DFT results

1. wurtzite-derived magnesium germanium nitride, (2 1 0) facet: DFT (r2SCAN) (remark: may be polar) surface energy 2.05 J/m²
2. KPd2 [Fd-3m], (1 1 1) facet: DFT (r2SCAN) surface energy 0.71 J/m²